| compound | symmetry | case | functional | Se Bader charge q (ground state) [e] | defect-induced change in the Bader charge on selenium [e] |
|---|---|---|---|---|---|
| 2H-WSe2 | P63/mmc | Mo on W's site next to P on Se's site, 2H polytype, at the measured lattice, charge -1, atom: Se with 1 Mo at 2.52 Å and 2 W at 2.52 Å, 2.5 Å from the defect | r²SCAN | -0.54 | 0.00 |